| formula | space group | case | method | remark | γ_surf [J m-2] |
|---|---|---|---|---|---|
| Co2NiAl3 | P3m1 | (11-20) surface, 8.1 Å film | HSE06 | doubtful: it includes the strain energy of another functional's geometry | 1.5 |
| Ti3Pt2NiSi3(11-20) surface | P3m1 | d_slab = 6.1 Å | r2SCAN+rVV10 | - | 2.6 |
| BaTiRhP2(100) surface | I-4m2 | d_slab = 3.9 Å | PBEsol | - | 1.3 |
| Cd5SSe3Te | R3m | (11-20) surface, 8.6 Å film | HSE06 | - | 0.3 |